Simulation summary

Experiment gives TiO2 (phase not stated) a cohesive energy of 1913 kJ/mol (enthalpy of atomisation at 298.15 K). Experiment gives TiO2 (rutile, P42/mnm) a density of 4.24 g/cm³. With r2SCAN, we obtain for cubic TiO2 in Pm-3m a volumetric mass density of 3.26 g/cm^3, a signed distance to the hull of all other phases (positive above) of 80 meV atom⁻¹ and an atomization energy per atom of 6.70 eV atom⁻¹. Calculations on trigonal Sr3Bi4Sb2O18 in P321 with r²SCAN+rVV10 yield a volumetric mass density of 6.55 g/cm^3, a signed distance to the hull of all other phases (positive above) of 30 meV atom⁻¹ and an atomization energy per atom of 4.44 eV atom⁻¹. With r2SCAN, we obtain for monoclinic LiSr5GdMg5O12 in P21/m a volumetric mass density of 4.88 g/cm^3, a signed distance to the hull of all other phases (positive above) of 89 meV atom⁻¹ and an atomization energy per atom of 5.29 eV atom⁻¹. Calculations on trigonal Mg4Cu3Si2 in P312 with r2SCAN yield a volumetric mass density of 4.07 g/cm^3, a signed distance to the hull of all other phases (positive above) of 151 meV atom⁻¹, an atomization energy per atom of 3.18 eV atom⁻¹ and an electronic density of states at the Fermi level N(EF) of 0.30 per eV per atom. With r2SCAN, we obtain for monoclinic CuGaSi2O6 in C2/c a volumetric mass density of 3.51 g/cm^3, a signed distance to the hull of all other phases (positive above) of 87 meV atom⁻¹ and an atomization energy per atom of 5.64 eV atom⁻¹. Calculations on orthorhombic CaB2C2 in Pbam with HSE06 yield a volumetric mass density of 2.61 g/cm^3 and a signed distance to the hull of all other phases (positive above) of 84 meV atom⁻¹. Calculations on CaMg6Cu6 in Immm with r2SCAN yield a volumetric mass density of 4.34 g/cm^3, a signed distance to the hull of all other phases (positive above) of 42 meV atom⁻¹, an atomization energy per atom of 2.83 eV atom⁻¹ and an electronic density of states at the Fermi level N(EF) of 0.41 per eV per atom. With r²SCAN+rVV10, we obtain for trigonal CsTh2As2P in P3m1 a volumetric mass density of 6.74 g/cm^3, a signed distance to the hull of all other phases (positive above) of 26 meV atom⁻¹ and an atomization energy per atom of 5.18 eV atom⁻¹.